Simulation summary

compound & case & functional & lowest Wiberg bond order from Cu to the ligand's phosphoryl O & highest Wiberg bond order from Cu to the ligand's phosphoryl O & Wiberg bond order from Cu to hydroxide & lowest Wiberg bond order from Cu to water & highest Wiberg bond order from Cu to water \\
\hline
aqueous [Cu(C$_2$H$_5$O$_7$P$_2$)(OH)(H$_2$O)$_2$]²⁻ ion & square pyramidal, doublet, ligand bound by 2 phosphoryl O, protonated at alcohol O and phosphoryl O; ligand, in any protonation state: 1-hydroxyethane-1,1-diphosphonate & ωB97M-V/SMD//B3LYP-D4 with no outer waters & 0.19 & 0.21 & 0.32 & 0.06 & 0.14 \\